Computed values

r2SCAN, from the Fermi surface gives pyrite-type SiP2 [Pa-3, #205] a mean plasma frequency of 2.81 eV.

r2SCAN+rVV10, from the Fermi surface predicts that rhombohedral K3C4S [R-3m, #166] has a mean plasma frequency of 2.35 eV.

r2SCAN, from the Fermi surface gives tetragonal Mo2S [P4/nmm, #129] a mean plasma frequency of 4.83 eV.

r2SCAN+rVV10, from the Fermi surface predicts that orthorhombic InSn2Bi [Pmmn, #59] has a mean plasma frequency of 7.29 eV.